DFT results

Pb2EuS3 [P-3m1, #164]
functional: r2SCAN+rVV10
real permittivity ε′ at 633 nm: 9.6
imaginary dielectric function ε2(633 nm): 2.4

Ag5ZnF8 [I-4, #82]
functional: r2SCAN
electron effective mass for density of states calculations: 7.8 m0
CB effective density of states at 300 K: 5.5e+20 cm^-3
energy separation to the next conduction band of the same spin: 1.37 eV
ΔE from CBM to opposite-spin CBM: 0.71 eV
hole effective mass mh*: 3.8 m0
density of states effective mass of holes: 2.7 m0

Cu2Mn3Ti(PO4)6 [P1, #1]
functional: r2SCAN+U
C11: 194 GPa
C12: 80.0 GPa
C13: 62.8 GPa
C22: 170 GPa
C23: 60.3 GPa
C33: 141 GPa

CsFeF4 [Pmma, #51]
functional: r2SCAN+U
NN Fe–F separation: 1.88 Å
NN Cs–F separation: 3.08 Å

YIrAl [Pnma, #62]
functional: r2SCAN
bare intraband plasma frequency ħω_p: 3.53 eV
minimum unscreened plasma energy over polarizations: 2.08 eV
lowest plasmon energy: 15.35 eV
plasmonic quality factor −ε1/ε2 at 633 nm: 0.11
fraction of incident sunlight absorbed by an opaque specimen: 42 %
visible light transmittance of a 10 nm film: 27 %

BaYMn2O5 [P4/nmm, #129]
functional: r2SCAN+U
CIELAB lightness: 41
CIELAB a*: -2
colour coordinate b*: -3
metric chroma C*ab: 3

CaPt2Si2 [I4/mmm, #139]
functional: r2SCAN
interband ε2 at 3 eV: 6.2
interband ε2 at 5 eV: 6.8

Zr6IrSn2 [P-62m]
functional: r2SCAN
theoretical energy gap including spin-orbit interaction: 0.00 eV

V6GaAl2 [P-1, #2]
functional: r2SCAN
magnetic moment per atom: 0.00 μ_B/atom

Pb2SnCl8 [C2/m, #12]
functional: r2SCAN
Eg (r2SCAN, no SOC): 2.77 eV

CuAg2ZnGa [Imm2]
functional: r2SCAN
interband ε2 at 0.5 eV: 54
interband ε2 at 0.75 eV: 39
interband ε2 at 1 eV: 27
interband ε2 at 1.25 eV: 25
interband ε2 at 1.5 eV: 28
interband ε2 at 2 eV: 14

ZrPd5As [P4/mmm, #123]
functional: r2SCAN
average partial charge on zirconium by Bader partitioning: 1.84 e
average partial charge on palladium by Bader partitioning: -0.38 e
average partial charge on arsenic by Bader partitioning: 0.06 e